1. Si (Fd-3m), Ti on Si's site at the coherent twin boundary on (111), charge 0, relative to its site in the bulk: r2SCAN (VASP) (remark: not checked against measurements) E_seg (hexagonal stacking, 1.2 Å from the fault midplane) -0.028 eV, E_seg (cubic stacking, 2.0 Å from the fault midplane) -0.042 eV, E_seg (cubic stacking, 4.3 Å from the fault midplane) 0.008 eV, E_seg (cubic stacking, 5.1 Å from the fault midplane) 0.013 eV, E_seg (cubic stacking, 7.5 Å from the fault midplane) 0.001 eV
2. cubic gallium(III) arsenide (F-43m), Ge substituting for Ga at an intrinsic stacking fault (ISF) on (111), net charge +1, measured from its energy in the bulk on whichever side of the polar fault is lower in energy: PBEsol on rescaled r2SCAN geometries (VASP) (remark: not checked against measurements; uncertain by about 0.005 eV from the potential step across the fault) relative energy of the site with local hexagonal stacking 0.4 Å from the fault midplane on the cation-face side -0.006 eV, E_site (hexagonal stacking, 2.9 Å from the fault midplane toward the anion face) 0.001 eV, E_site at d = 3.7 Å from the fault center (cation-face side, cubic layer) -0.005 eV
3. GaP (F-43m), Se on P's site at the coherent twin boundary on (111), a rotation twin, charge +1, relative to its site in the bulk on the polar fault's lower-energy side: r2SCAN (VASP) (remark: not checked against measurements; uncertain by about 0.005 eV from the potential step across the fault) relative energy of the site with local hexagonal stacking 1.2 Å from the fault midplane on the cation-face side -0.026 eV, E_site (cubic stacking, 2.0 Å from the fault midplane toward the anion face) -0.001 eV, E_site at d = 4.3 Å from the fault center (cation-face side, cubic layer) 0.004 eV, E_site (cubic stacking, 5.1 Å from the fault midplane toward the anion face) -0.001 eV, E_site at d = 7.5 Å from the fault center (cation-face side, cubic layer) 0.003 eV
4. hexagonal silicon carbide (P6_3mc), In_Si substitutional defect at a (0001) double Shockley SF (DSSF) with (6,2) stacking, 4H polytype, Zhdanov notation read toward the Si face, charge state -1, relative to its bulk h site on the lower-energy side of the polar fault: HSE06 on r2SCAN geometries (VASP) (remark: not checked against measurements; uncertain by about 0.01 eV from the potential step across the fault) E_site (cubic stacking, 0.9 Å from the fault midplane toward the anion face) 0.223 eV, E_site at d = 1.6 Å from the fault center (cation-face side, cubic layer) 0.154 eV, E_site at d = 4.1 Å from the fault center (cation-face side, cubic layer) 0.080 eV
5. Ge (Fd-3m), Bi on Ge's site at the coherent twin boundary on (111), charge 0, with its carrier, as in a heavily doped crystal, relative to its site in the bulk: r2SCAN (VASP) (remark: not checked against measurements) E_seg (hexagonal stacking, 1.2 Å from the fault midplane) -0.077 eV, E_seg (cubic stacking, 2.1 Å from the fault midplane) -0.057 eV, E_seg (cubic stacking, 4.5 Å from the fault midplane) 0.012 eV, E_seg (cubic stacking, 5.3 Å from the fault midplane) 0.001 eV
6. cubic aluminum (Fm-3m), Cd substituting for Al at an intrinsic stacking fault (ISF) on (111), bulk site taken as the zero of energy: r2SCAN (VASP) (remark: not checked against measurements) E_seg (hexagonal stacking, 1.2 Å from the fault midplane) -0.018 eV, E_seg (cubic stacking, 3.5 Å from the fault midplane) 0.028 eV, E_seg (cubic stacking, 5.8 Å from the fault midplane) -0.003 eV, E_seg (cubic stacking, 10.4 Å from the fault midplane) -0.002 eV